Ca7MnV8O16 (space group No. 5) was studied in hybrid DFT (HSE06), where its mean atomic volume equals 11.4 A^3/atom.

Sc3Se2S2 (101) (space group No. 12) was studied in DFT (PBEsol), where its specific surface energy equals 0.60 J m-2.

Within DFT (r2SCAN), V2MoRe (111) (space group No. 225) is found to have a work function φ of 3.83 eV.

In experiments on Hf0.5Zr0.5O2 (alloy, Pca21), the static permittivity is 33.66 (at 100 kHz, 12 nm ALD ferroelectric film between TiN electrodes, annealed at 500 °C, from butterfly-shaped voltage sweep, capacitance-voltage). Within hybrid DFT (HSE06), ordered Hf0.5Zr0.5O2 (space group No. 14) is found to have a total (electronic + ionic) dielectric constant of 28.2.

Within band alignment in G0W0 (on r²SCAN's bands), KZn(HPO4)(H2PO4)·H2O (001) (space group No. 2) (remark: about 2.2 eV less on a face of like energy) is found to have an ionisation energy of the most stable surface (G₀W₀) of 9.80 eV and a depth of the G0W0 conduction band minimum below the vacuum level at the most stable surface of 1.54 eV.

SrMg15Ta8N24 (010) (space group No. 1) was studied in DFT (r2SCAN), where its specific surface energy equals 1.11 J m-2.

Pb2GeTe2Se2 (space group No. 11) was studied in r²SCAN+rVV10, where its mean atomic volume equals 29.8 A^3/atom.

C6O10N10F2 (space group No. 14) was studied in r²SCAN+rVV10, where its G-modulus equals 7 GPa and its Young's modulus of elasticity equals 18 GPa.